DFT results

Formula & Space group & System & experiment & Theory & Remark & Result \\
\hline
NaMnCl3 & R-3 & - & - & HISS & - & calculated band gap 6.0 eV \\
ZrSi$_3$Ge$_4$ & R3m & - & - & mBEEF & doubtful: it includes the strain energy of another functional's geometry & energy of formation 0.1 eV/atom \\
Pd5In7 & I4mm & - & - & SevenNet-l3i5 (machine-learned potential) & without LO-TO splitting & top optical phonon 184 cm-1 \\
1T-hafnium disulfide & - & - & band gap = 1.96 eV (n-type) & PBE0 & - & calculated band gap 2.7 eV \\
Pt$_4$S$_7$Te & R3m & - & - & PBEsol & - & density 7.296 g/cm³; mean distance to the nearest neighbour 2.395 Å; lattice constant a 7.252 Å; lattice constant c 16.97 Å; mean distance from the Pt site to its first shell of neighbours 2.385 Å \\
Ba$_2$AgAs & R-3m & - & - & PBEsol & - & energy of formation -0.6 eV/atom \\
Al$_4$NP$_2$As & P-4m2 & - & - & GFN1-xTB (tight binding) & - & lowest optical phonon at the zone centre (negative if imaginary) 62.43 cm⁻¹ \\
Sc3Pd2Zn & P4/mmm & - & - & LDA & doubtful: the average over energy may be far from the value at the Fermi level itself, and can even change the other way & density of states within about 0.2 eV of the Fermi level 0.661 states/eV per atom \\
NaAgCl6 & R-3 & - & - & r2SCAN & - & energy of formation -0.5 eV/atom \\
Sn$_6$STe$_5$ & P-3m1 & under biaxial strain of -4.5% in the (10-10) plane & - & HSE06 & doubtful & energy relative to the unstrained cell 32.37 meV/atom \\
La4RuAu & Cmmm & - & - & vdW-DF & - & volume 37 Å³/atom \\
Cd$_2$Mg$_5$Se$_7$ & R3m & - & - & LDA & - & mean electron mass 0.13 m_e \\